[r2SCAN+rVV10] bare Cu(111) slab, O atom (in C6H5CoO; bonded to C) of the adsorbed product of the step CoCp(CO)2 → Co(C5H5)(CO)* + CO*, adsorption density 1.14 nm⁻² (remark: not fully relaxed in its magnetic state; the product may have lower forms): bonded O–C distance = 1.17 Å, z − z(top heavy atom of the adsorbate-free surface) = 2.6 Å